Calculated properties

PBEsol predicts that AgPtNiZn in I-4m2, no. 119 has a N(E) within ~0.2 eV of E<sub>F</sub> of 0.597 states/eV per atom, a mean Fermi velocity ⟨v<sub>F</sub>⟩ of 5.012 10⁵ m/s, a Hill-averaged shear modulus G<sub>H</sub> of 41.56 GPa, an aggregate Young's modulus Y (VRH) of 115.8 GPa, an elastic tensor component C<sub>11</sub> of 201.0 GPa and an elastic tensor component C<sub>12</sub> of 179.1 GPa.
HSE06 predicts that InAl<sub>4</sub>N<sub>3</sub>As<sub>2</sub> in I-4m2, no. 119 has a θ<sub>D</sub> from the mean sound velocity of 480.4 K.
PBEsol gives TlCdInBr<sub>6</sub> in P312, no. 149 a heat of formation of -1.0 eV atom⁻¹.
HSE06 predicts that Li<sub>2</sub>MgHgF<sub>6</sub> in R3, no. 146 has a calculated VBM–CBM gap of 5.0 eV.
vdW-DF predicts that RhAl<sub>7</sub> in P4/mmm, no. 123 has a N(E) within ~0.2 eV of E<sub>F</sub> of 0.340 states/eV per atom.
MACE-MPA-0 (machine-learned potential) predicts that Al<sub>2</sub>MoVN<sub>4</sub> in P3m1, no. 156 has a lowest zone-center optical phonon frequency (negative if imaginary) of 50.90 cm^-1.
DD-r²SCANH+SOC gives Ba<sub>4</sub>Hf<sub>3</sub>O<sub>10</sub> in I4/mmm, no. 139 (+1.5% shear, axes [100] and [001]) a calculated lowest direct bandgap of 6.217 eV.
HSE06 predicts that Mg<sub>3</sub>Zn<sub>3</sub>SiO<sub>8</sub> in C2/m, no. 12 (remark: doubtful) has a direction-averaged hole mass m<sub>h</sub> (harmonic mean) of 0.851 m0.